Computed values

Formula	Symmetry	Case	Theory	Remark	Result
LiSi3As3	C2/m	temperature: 300	r2SCAN+rVV10	-	κL along the highest-κ direction at room temperature (r2SCAN, BTE) 19.47 W m⁻¹ K⁻¹; average lattice thermal conductivity κL at room temperature without isotope scattering (Boltzmann transport equation, r2SCAN) 9.18 W m⁻¹ K⁻¹; four-phonon (4ph) share of scattering among the phonons responsible for heat transport at room temperature from the Peierls–Boltzmann equation in r2SCAN 19.4 %; phonon MFP at 50% of cumulative κL at room temperature from the Boltzmann transport equation with r2SCAN 98.7 nm; a-axis lattice thermal conductivity at room temperature (r2SCAN, phonon BTE) 2.96 W m⁻¹ K⁻¹; r2SCAN lattice thermal conductivity κL in the b direction at room temperature from the phonon Boltzmann equation 19.47 W m⁻¹ K⁻¹
Ru2BaB2	I4/mmm	-	DFT-r2SCAN	-	magnetization M 0.00 μB/atom
CoFe2S3	Imm2	-	Meep, on r2SCAN with the gap of HSE06	-	polarization extinction ratio (PER) of the wire grid at 193 nm 11.2 dB; wire-grid transmittance T at λ = 193 nm 38 %
AlBO3 (aluminium orthoborate)	P6_322	temperature: 300, grain: 20	DFT-HSE06	-	phonon thermal conductivity in the direction of highest conductivity at room temperature from HSE06 Boltzmann transport calculations 29.43 W m⁻¹ K⁻¹; HSE06-BTE average κ_lat at room temperature with no isotope scattering 28.68 W m⁻¹ K⁻¹; fraction of the scattering of heat-carrying phonons arising from four-phonon (4ph) processes in an HSE06 Boltzmann transport calculation at room temperature 3.3 %; phonon mean-free-path at a normalised accumulated thermal conductivity of 0.5 at room temperature (Peierls–Boltzmann equation, HSE06) 31.2 nm; HSE06 lattice thermal conductivity in the a direction at room temperature from the phonon BTE 27.83 W m⁻¹ K⁻¹; HSE06-BTE κl ∥ b at room temperature 27.83 W m⁻¹ K⁻¹
Mo3WTe8	R3m	-	r2SCAN+rVV10	-	ρ 7.99 g/cm3; energy relative to competing phases 11 meV/atom; cohesive energy (E_coh) 4.12 eV per atom
Zn2CuCa2P3	P6_3/mmc	-	DFT-r2SCAN	-	calculated smallest direct band-gap energy Eg,dir 0.74 eV
InN (indium mononitride)	Pbam	(601) surface plane	DFT-r2SCAN	-	surface formation energy 1.47 J/m2
Ge2As2S7	Pna2_1	gap: HSE06, wavelength: 193, period: 100, width: 30, height: 150	an index that was given by hand	with an index that was given by hand	polarization extinction ratio (PER) of the wire grid at 193 nm 38.5 dB; wire-grid transmittance T at λ = 193 nm 29 %; real part of the film's complex refractive index at 193 nm 2.10; k_film(193 nm) 1.17